1. Ir6WZr (space group P4/mmm, tetragonal), on the lattice of TaWIr6: DFT-r2SCAN average nearest-neighbor distance 2.702 Å, average distance from the Zr site to its 12 nearest neighbors 2.774 Å
2. ZrCuAl2 (space group P4/mmm): PET-OMat-S (machine-learned potential) lowest zone-centre optic mode frequency (negative when imaginary) 104.1 cm⁻¹
3. AlZr6Ag (space group P4/mmm, tetragonal): PET-OMat-S (machine-learned potential) (remark: without LO-TO splitting) highest phonon wavenumber at q = 0 (without LO–TO splitting) 250 cm⁻¹
4. 1T-VS2 (space group P-3m1): HSE06+D3(BJ) net magnetization 0.33 μ_B/atom